| Crystal | Symmetry | System | Theory | Remark | Result |
|---|---|---|---|---|---|
| fergusonite yttrium niobate | C2/c | - | r²SCAN | - | rms displacement at 298 K (Y, a) 0.067 Å; rms displacement at 298 K (Y, b) 0.065 Å; rms displacement at 298 K (Y, c) 0.068 Å; rms displacement at 298 K (Nb, a) 0.063 Å; rms displacement at 298 K (Nb, b) 0.069 Å; rms displacement at 298 K (Nb, c) 0.059 Å |
| Li2SeO4·H2O | P21 | - | r²SCAN | - | refractive indices for light polarised (at θ = 56° from z and φ = 0° from x) 1.513; refractive indices for light polarised (at θ = 34° from z and φ = 180° from x) 1.531; refractive indices for light polarised (along b) 1.550 |
| SmCrO<sub>4</sub> (samarium chromate(V)) | I4<sub>1</sub>22 | - | r2SCAN+U | 4f levels left out | energy above hull 0.0 meV/atom; density 5.31 g/cm³; net moment without 4f moments 1 μB per formula unit |
| CsLi<sub>2</sub>BS<sub>3</sub> | Pnma | - | r²SCAN | - | highest polar longitudinal frequency 900 cm-1 |
| Dion–Jacobson RbNdTa<sub>2</sub>O<sub>7</sub> | P4/mmm | hole transport | HSE | - | Seebeck coefficient at 300 K (doping 1e+18 per cm³) 678 μV/K; Seebeck coefficient at 300 K (doping 1e+19 per cm³) 480 μV/K; Seebeck coefficient at 300 K (doping 1e+20 per cm³) 282 μV/K; Seebeck coefficient at 300 K (doping 1e+21 per cm³) 99 μV/K |
| Ti2V4O9 | P-3c1 | - | r2SCAN+U and HSE06 | - | static dielectric constant 22.5 |
| Ta<sub>2</sub>Co<sub>2</sub>AlSb | I-42d | CB electrons | HSE06+SOC | - | Seebeck coefficient at 600 K (doping 1e+18 per cm³) -669 μV/K; Seebeck coefficient at 600 K (doping 1e+19 per cm³) -471 μV/K; Seebeck coefficient at 600 K (doping 1e+20 per cm³) -277 μV/K; Seebeck coefficient at 600 K (doping 1e+21 per cm³) -112 μV/K |
| BaPt<sub>2</sub>P<sub>3</sub> | P2<sub>1</sub>/c | - | HSE06+SOC | - | undoped Seebeck coefficient (best conducting, 300 K) 310 μV/K; undoped Seebeck coefficient (best conducting, 600 K) 137 μV/K; undoped Seebeck coefficient (best conducting, 900 K) 68 μV/K; undoped Seebeck coefficient (second, 300 K) 252 μV/K; undoped Seebeck coefficient (second, 600 K) 201 μV/K; undoped Seebeck coefficient (second, 900 K) 129 μV/K |